r2SCAN molecular dynamics run on Si0.5Ge0.5(100), with OH on each dimer's Si and H on its Ge, on alternate sides of the row, recoil ejection of GeH from the surface, kick along the outward normal to the group GeH as a whole, which has 1 Ge-Ge and 2 Ge-Si bonds to the surface and whose Ge lies 2.12 Å below the highest atom, 1.22 nm² cell at 0 K, one trajectory after a recoil of 8.166 eV finished: m(GeH) within the atomic spheres at t = 144.74 fs = 0.74 μ_B, m(GeH) within the atomic spheres at t = 182.16 fs = 0.76 μ_B